First-principles data

| Crystal | Space group | Theory | Cell parameter a [Å] | Cell length c [Å] | measured |
|---|---|---|---|---|---|
| hexagonal Mn3Ge | P63/mmc | hybrid DFT (HSE06) | 5.755 | 4.539 | a = 5.36, c = 4.32 Å (hexagonal DO19) |